Simulation summary

unsupported monoclinic θ-Al2O3(010) film (C2/m, 7 cation layers), indexing cell: 11.8 × 2.9 × 5.6 Å, adsorbates: none by r2SCAN+rVV10 (remark: not checked against measurements) → energy of the crystal that it was cut from relative to the bulk α (corundum, R-3c) phase 76.9 meV per cation